Calculated properties

ordered Si0.875Ge0.125 (#215); PBEsol; polycrystalline shear modulus in the Voigt-Reuss-Hill approximation 59.70 GPa; E_Hill 146.9 GPa; ΔE_mix vs. Fd-3m Si and Fd-3m Ge 7.238 meV atom⁻¹; polycrystalline Poisson's ratio ν (Hill average) 0.230; estimated Vickers hardness (empirical correlation) 9.014 GPa; longitudinal sound velocity vl (polycrystalline) 7.893 km s⁻¹
In4P2AsSb (#8); PET-OMAD-S (machine-learned potential); polycrystalline shear modulus in the Voigt-Reuss-Hill approximation 24.83 GPa; E_Hill 64.64 GPa; polycrystalline Poisson's ratio ν (Hill average) 0.302; estimated Vickers hardness (empirical correlation) 3.749 GPa; longitudinal sound velocity vl (polycrystalline) 4.067 km s⁻¹; vt (polycrystal) 2.167 km s⁻¹
InGa2AlSb2As2 (Cm); PET-OMAD-S (machine-learned potential); polycrystalline shear modulus in the Voigt-Reuss-Hill approximation 28.09 GPa; E_Hill 71.57 GPa; maximum zone-centre phonon frequency ω_max of the modelled cell 345.4 cm^-1; enthalpy of mixing ΔH_mix from the Cm end members InGa2AlSb4 and InGa2AlAs4 17.02 meV atom⁻¹; polycrystalline Poisson's ratio ν (Hill average) 0.274; estimated Vickers hardness (empirical correlation) 4.242 GPa
Ta2W2Mo (I4mm); PET-MAD-S 1.6 (machine-learned potential); polycrystalline shear modulus in the Voigt-Reuss-Hill approximation 77.68 GPa; E_Hill 204.8 GPa; C11 290.6 GPa; C12 137.4 GPa; C13 137.9 GPa; C33 279.6 GPa
InAlSb2 (P-4m2); PET-MAD-S 1.6+D3(BJ) (machine-learned potential); polycrystalline shear modulus in the Voigt-Reuss-Hill approximation 22.34 GPa; E_Hill 58.01 GPa; C11 82.98 GPa; C12 23.34 GPa; C13 37.97 GPa; C33 66.76 GPa
Zr3SnO8 (#148); rigid-ion Morse (force field); polycrystalline shear modulus in the Voigt-Reuss-Hill approximation 141.9 GPa; E_Hill 362.4 GPa; polycrystalline Poisson's ratio ν (Hill average) 0.277; longitudinal sound velocity vl (polycrystalline) 8.576 km s⁻¹; vt (polycrystal) 4.766 km s⁻¹; Debye characteristic temperature from elastic data 699.6 K
MgCdZn2O4 (Pm); MACE-MPA-0+D3(BJ) (machine-learned potential); polycrystalline shear modulus in the Voigt-Reuss-Hill approximation 31.22 GPa; E_Hill 85.96 GPa; maximum zone-centre phonon frequency ω_max of the modelled cell 533.5 cm^-1; enthalpy of mixing ΔH_mix from the Pmc21 end members MgZnO2 and CdZnO2 16.25 meV atom⁻¹
ordered Al0.25In0.75P (#215); PBEsol; polycrystalline shear modulus in the Voigt-Reuss-Hill approximation 35.13 GPa; E_Hill 90.58 GPa; enthalpy of mixing ΔH_mix from the F-43m end members InP and AlP 7.602 meV atom⁻¹; polycrystalline Poisson's ratio ν (Hill average) 0.289; estimated Vickers hardness (empirical correlation) 5.305 GPa; longitudinal sound velocity vl (polycrystalline) 5.261 km s⁻¹
ScInN2 (P3m1); PBE; polycrystalline shear modulus in the Voigt-Reuss-Hill approximation 48.20 GPa; E_Hill 128.7 GPa; C11 212.2 GPa; C12 110.3 GPa; C13 94.15 GPa; C33 163.1 GPa
ZrOTe (#198); MACE-MPA-0 (machine-learned potential); polycrystalline shear modulus in the Voigt-Reuss-Hill approximation 33.65 GPa; E_Hill 92.95 GPa; C11 148.0 GPa; C12 121.3 GPa; C44 61.33 GPa; polycrystalline Poisson's ratio ν (Hill average) 0.381
Ag2CuSn (#31); PET-OMat-S (machine-learned potential); polycrystalline shear modulus in the Voigt-Reuss-Hill approximation 18.75 GPa; E_Hill 52.22 GPa
LaCe2Ir9 (#160); PET-OMat-S (machine-learned potential); polycrystalline shear modulus in the Voigt-Reuss-Hill approximation 58.51 GPa; E_Hill 159.4 GPa; maximum zone-centre phonon frequency ω_max of the modelled cell 223.7 cm^-1; enthalpy of mixing ΔH_mix from the R-3m end members LaIr3 and CeIr3 7.948 meV atom⁻¹; polycrystalline Poisson's ratio ν (Hill average) 0.362; longitudinal sound velocity vl (polycrystalline) 4.083 km s⁻¹
ordered HgSe0.5S0.5 (#115); Stillinger-Weber (force field); polycrystalline shear modulus in the Voigt-Reuss-Hill approximation 21.27 GPa; E_Hill 56.99 GPa; enthalpy of mixing ΔH_mix from the F-43m end members HgSe and HgS 3.658 meV atom⁻¹; polycrystalline Poisson's ratio ν (Hill average) 0.340; longitudinal sound velocity vl (polycrystalline) 3.311 km s⁻¹; vt (polycrystal) 1.631 km s⁻¹
NbSbO5 (#36); SevenNet-0 (machine-learned potential); polycrystalline shear modulus in the Voigt-Reuss-Hill approximation 25.39 GPa; E_Hill 69.85 GPa; maximum zone-centre phonon frequency ω_max of the modelled cell 850.7 cm^-1; polycrystalline Poisson's ratio ν (Hill average) 0.376; longitudinal sound velocity vl (polycrystalline) 5.173 km s⁻¹; vt (polycrystal) 2.308 km s⁻¹
ordered Cs0.25Rb0.75Cl (#229); MACE-MPA-0 (machine-learned potential); polycrystalline shear modulus in the Voigt-Reuss-Hill approximation 9.15 GPa; E_Hill 22.96 GPa; maximum zone-centre phonon frequency ω_max of the modelled cell 129.6 cm^-1; enthalpy of mixing ΔH_mix from the Pm-3m end members RbCl and CsCl 7.786 meV atom⁻¹; polycrystalline Poisson's ratio ν (Hill average) 0.254; longitudinal sound velocity vl (polycrystalline) 2.901 km s⁻¹
ordered Ga0.75Al0.25Sb (#8); SevenNet-l3i5+D3(BJ) (machine-learned potential); polycrystalline shear modulus in the Voigt-Reuss-Hill approximation 16.49 GPa; E_Hill 43.98 GPa; polycrystalline Poisson's ratio ν (Hill average) 0.333; estimated Vickers hardness (empirical correlation) 2.491 GPa; longitudinal sound velocity vl (polycrystalline) 3.511 km s⁻¹; vt (polycrystal) 1.756 km s⁻¹
Sn5Si2Ge (I-42m); PET-MAD-S 1.6 (machine-learned potential); polycrystalline shear modulus in the Voigt-Reuss-Hill approximation 25.12 GPa; E_Hill 64.63 GPa; maximum zone-centre phonon frequency ω_max of the modelled cell 317.1 cm^-1; enthalpy of mixing ΔH_mix from the P-4m2 end members SiGe3 and Sn3Si 9.451 meV atom⁻¹; polycrystalline Poisson's ratio ν (Hill average) 0.286; estimated Vickers hardness (empirical correlation) 3.793 GPa
ordered Hf0.5Zr2.5N4 (#82); PET-OMat-S (machine-learned potential); polycrystalline shear modulus in the Voigt-Reuss-Hill approximation 23.14 GPa; E_Hill 65.32 GPa; maximum zone-centre phonon frequency ω_max of the modelled cell 761.7 cm^-1; enthalpy of mixing ΔH_mix from the I-43d end members Hf3N4 and Zr3N4 0.146 meV atom⁻¹; polycrystalline Poisson's ratio ν (Hill average) 0.411
In2AlGaP4 (#8); PET-MAD-S 1.6 (machine-learned potential); polycrystalline shear modulus in the Voigt-Reuss-Hill approximation 38.68 GPa; E_Hill 98.27 GPa; enthalpy of mixing ΔH_mix from the Cm end members InGaP2 and InAlP2 0.258 meV atom⁻¹; polycrystalline Poisson's ratio ν (Hill average) 0.270; estimated Vickers hardness (empirical correlation) 5.841 GPa; longitudinal sound velocity vl (polycrystalline) 5.485 km s⁻¹
ordered NbAl2.5Ga0.5 (#21); MACE-MPA-0 (machine-learned potential); polycrystalline shear modulus in the Voigt-Reuss-Hill approximation 112.1 GPa; E_Hill 272.7 GPa; maximum zone-centre phonon frequency ω_max of the modelled cell 360.7 cm^-1; enthalpy of mixing ΔH_mix from the I4/mmm end members NbGa3 and NbAl3 -4.724 meV atom⁻¹; polycrystalline Poisson's ratio ν (Hill average) 0.217; longitudinal sound velocity vl (polycrystalline) 7.689 km s⁻¹
In4GaPAs4 (#119); PBEsol (remark: doubtful); polycrystalline shear modulus in the Voigt-Reuss-Hill approximation 28.59 GPa; E_Hill 73.99 GPa; C11 102.0 GPa; C12 30.02 GPa; C13 46.79 GPa; C33 86.99 GPa
CoNi2 (#164); PET-OMat-S (machine-learned potential); polycrystalline shear modulus in the Voigt-Reuss-Hill approximation 98.06 GPa; E_Hill 251.8 GPa; C11 357.1 GPa; C12 130.3 GPa; C13 98.95 GPa; C33 379.4 GPa
GdYSb2 (#166); PET-OMat-S (machine-learned potential); polycrystalline shear modulus in the Voigt-Reuss-Hill approximation 30.17 GPa; E_Hill 76.57 GPa; C11 93.63 GPa; C12 30.14 GPa; C13 42.05 GPa; C33 81.33 GPa
AlGa3PBi2Sb (#8); PET-MAD-S 1.6 (machine-learned potential); polycrystalline shear modulus in the Voigt-Reuss-Hill approximation 30.15 GPa; E_Hill 75.34 GPa; maximum zone-centre phonon frequency ω_max of the modelled cell 372.2 cm^-1; enthalpy of mixing ΔH_mix from the I-42m end members Ga4PBi2Sb and Al4PBi2Sb 3.070 meV atom⁻¹; polycrystalline Poisson's ratio ν (Hill average) 0.249; longitudinal sound velocity vl (polycrystalline) 3.884 km s⁻¹